Calculated properties

Task: estimate the HSE06 result for F$_{O}$-Fe$_{Ga}$ in beta-Ga$_{2}$O$_{3}$ (charge 0, spin 2, on the O site with 3 Ga at a mean 1.91 Å and the Ga site with 6 O at a mean 2.00 Å, about C1 symmetry, nucleus: Fe with 5 O at 1.98 to 2.19 Å and 1 F at 2.26 Å, part of the defect and with the most spin) (remark: transition-metal guests' couplings missed their lab check; the orbital term is left out, and may be large).
Answer: A$_{iso}$(⁵⁷Fe) -19.5 MHz and axial component T of the ⁵⁷Fe hyperfine tensor (A∥ = a$_{iso}$ + 2T) 5.90 MHz

Q: What does r2SCAN+rVV10 on r2SCAN geometries give for an Ru atom dissolved interstitially in amorphous CaMgSi$_{2}$O$_{6}$ (charge +2, Fermi level at the gap centre, ⟨lowest-energy site⟩ averaged over the simulation cells) (remark: not checked against measurements; a learned potential made the glass)?
A: The solution energy with respect to elemental bulk Ru is 2.96 eV and the solution energy relative to an isolated Ru atom is -3.71 eV.

Q: What does HSE06 give for Sr$_{Hf}$-W$_{Hf}$ in baddeleyite-type HfO$_{2}$ (charge +1, spin 1/2, about C1 symmetry, nucleus: Hf with 7 O at 1.97 to 2.56 Å, 2.08 Å from the atom with the most spin) (remark: this charge is never the stable one; the isotropic part lacks core polarization)?
A: The smallest-magnitude principal value of the ¹⁷⁷Hf hyperfine tensor is -24.1 MHz, the principal component of A(¹⁷⁷Hf) with the second-largest magnitude is -25.8 MHz and the largest-magnitude principal value of the ¹⁷⁷Hf hyperfine tensor is -27.6 MHz.

Q: What does r2SCAN+rVV10 give for a surface Ru atom (bonded to O and 9 Ru, and to 2 C and Co of the adsorbate; 1.0 Å below the adsorbate-free surface's top heavy atom; one of 3 alike) beside intact adsorbed Co(CO)3(NO) on Ru(0001), with a quarter layer of O in hcp hollows (2×2) (coverage 0.99 per nm²)?
A: The bond distance R(Ru–O) is 2.05 angstrom, the smallest bonded Ru–Ru distance is 2.72 angstrom, the maximum Ru–Ru bond length is 2.79 angstrom, the Ru–C bond length to the adsorbate is 2.17 angstrom and the Ru–Co bond length to the adsorbate is 2.60 angstrom.

Q: What does HSE06 give for a substitutional chlorine impurity (Cl_O) in an amorphous oxide of Ga and Zn in the atomic ratio 1:1 (at the oxygen site bound to gallium at 1.86 and 1.87 Å and to zinc at 1.93 Å before defect formation) (remark: a learned potential made the glass; not checked against measurements; one site in one model)?
A: The Fermi level, counted upwards from the conduction band minimum, at which the ion takes two electrons and parts into a neutral O vacancy and a distant ion (charge +1) is -0.42 eV.

Task: estimate the DD-r2SCAN result for Al$_{Zn}$-H$_{i}$ in zinc blende ZnS (ground-state structure at each charge state q) (remark: the pair may not be bound; not checked against measurements).
Answer: ε(2+/0) − E$_{v}$ 1.59 eV, ∂(ε(+2/0) − E$_{VBM}$)/∂P -53 meV/GPa and pressure dependence of the (+2/0) level depth below E$_{C}$, d(E$_{C}$ − E$_{T}$)/dP 115 meV/GPa

Q: What does r2SCAN ΔSCF give for the nearest metal to an H on metal at an O vacancy holding two H (charge +2) in a-In-Ga-O (cation ratio In:Ga = 1:5) (remark: not checked against measurements; a learned potential made the glass; some sites include a lasting rearrangement of the glass)?
A: The Ga 2p binding energy shift scatter (1σ, 9 sites where the selected atom is Ga) is 0.23 eV.

Task: estimate the r2SCAN result for the recoil ejection of AlF2 from the surface of fluorinated α-Al$_{2}$O$_{3}$(0001) (terminal F 5.1 nm⁻², bridging F 5.1 nm⁻²) (AlF$_{2}$ incl. shared ligands, outward surface-normal kick, 2 Al-O, 2 F-Al surface bonds, Al 1.61 Å below the top atom, 1.37 nm² cell, 0 K).
Answer: mean Bader charge on the bonded O neighbors before the kick -1.63 e

Q: What does PBEsol on r2SCAN+rVV10 geometries give for perovskite BaTiO$_{3}$:Na,Nb (4 Na_Ba + 4 Nb_Ti per 8 f.u.) (disorder modeled by one SQS, zero external stress, Cc space group, a ≤ b ≤ c in pseudocubic notation) (remark: not checked against measurements)?
A: The mean Z*$_{aa}$(O) is -3.12 e, the average Born effective charge of O along the b axis is -2.98 e and the mean cc component of the Born effective charge tensor of O is -2.98 e.

Q: What does rev-vdW-DF2 give for H transfer to the surface (SiH$_{3}$N(CH$_{3}$)$_{2}$* → SiH$_{2}$N(CH$_{3}$)$_{2}$* + H*) on the Si-terminated TaSi$_{2}$(10$\bar{1}$2) slab with a preadsorbed Br layer of 7.9 atoms nm⁻² (surface cell area 1.53 nm²) (remark: this method missed its lab check on clean surfaces' barriers; the layer has a lower arrangement that the search missed; the surface itself rearranges; the layer rearranges into a higher form than its reference, and a lower one may exist; may include a further rebuilding of the surface; it binds differently on the clean surface)?
A: The transition-state destabilisation relative to the clean surface, both energies referenced to the gas (positive = less stable) is 2.43 eV.

Task: estimate the r2SCAN-D4/SMD//B3LYP-D4 result for OH⁻-induced splitting of ZrF$_{3}$-OZr(OH)$_{3}$ (ZrO$_{2}$ model cluster) at its Zr–O bond under aqueous conditions (reactants plus 3 explicit H2O, etchant conc. 1 M, hydrolysis route) (remark: this method missed its lab check; the change with temperature is unreliable; the metal has fewer neighbors than in many solids, so may react far more easily than its film; the metal may hold too few waters; ωB97M-V's barriers on metals are below measured ones; forms with a further bridge, which can be much lower, were left out).
Answer: log10 of the pseudo-first-order Eyring rate constant per bond in s⁻¹ at 80 °C and 1 mol/L etchant 4.2

Task: estimate the RPBE on r2SCAN geometries result for a Ge$_{Si}$ center in Ni$_{2}$Si (space group Pnma) (remark: not checked against measurements).
Answer: Ge impurity formation energy, referenced to bulk Ge and bulk Si 0.78 eV

Task: estimate the optB88-vdW//rev-vdW-DF2 result for dissociation of adsorbed cyclo[CH$_{2}$CH$_{2}$CH$_{2}$CH$_{2}$CH$_{2}$CH] into adsorbed cyclo[CH$_{2}$CH$_{2}$CH$_{2}$CH$_{2}$CHCH] and adsorbed H on the Mo/Si-terminated tetragonal MoSi$_{2}$(110) slab (remark: not checked against measurements).
Answer: reaction energy with each species adsorbed separately 0.01 eV

Task: estimate the r2SCAN ΔSCF on HSE06 geometries result for a Si atom (bonded to 3 O at 1.59 Å and 1 F at 1.64 Å; bonded to the added F; 1.7 Å into the amorphous SiO2 from the interface) at an O vacancy with added F (charge +1; 0.5 Å into the amorphous SiO2 from the interface) in a stack of model 2 of an amorphous SiO$_{2}$ film on amorphous InGaZnO$_{4}$ (remark: atoms' shifts narrowly missed their lab check; one small model of the interface; includes a wider rearrangement of the stack; the frozen core made Si's shifts 12% too large in test molecules).
Answer: Si 2p BE shift vs. the same atom without the defect 1.03 eV

Q: What does a mean-field microkinetic model on r2SCAN+rVV10//rev-vdW-DF2 (worse than guessing on published processes) give for thermal ALD of NiSi on Ni/Si-terminated NiSi(111) using NiCl$_{2}$(tmeda) followed by SiH$_{2}$I$_{2}$ (doses: 10 Pa for 2 s then 100 Pa for 10 s, with 5 s purges, tmeda: tetramethylethylenediamine) (remark: this model missed its lab check; growth from the precursor alone may be false; the model has no sink for the precursor's carbon, so any that stays limits growth; some by-products' volatility is assumed; the precursor may be bound too weakly, as this method favours another spin; self-limited growth, off the film's composition)?
A: The net number of Ni atoms deposited per unit area per cycle at 200 °C is 0.17 atoms/nm² and the net number of Si atoms deposited per unit area per cycle at 200 °C is 0.085 atoms/nm².

Task: estimate the LAK with a full core hole on r2SCAN geometries result for an O atom (of a hydroxyl; neighbours Ga at 1.89 Å (which has 5 O), Ga at 1.90 Å (5 O); H at 1.004 Å; 1.0 Å from the defect) at interstitial H (charge +1; as a hydroxyl; nearest metals Zn at 2.4 Å, Ga at 2.6 Å, Ga at 2.6 Å, Zn at 2.8 Å and Zn at 2.8 Å) in a-Ga-Zn-O (cation ratio Ga:Zn = 5:1) (1 eV smearing, energy calibration from the experimental ZnO peak position) (remark: not checked against measurements; a learned potential made the glass).
Answer: X-ray absorption cross-section σ at O K-edge peak 1 of 3 0.97 Mb, σ$_{abs}$ at O K-edge peak 2 of 3 1.21 Mb and peak absorption cross section σ$_{peak}$ at the oxygen K edge (3rd peak out of 3) 0.75 Mb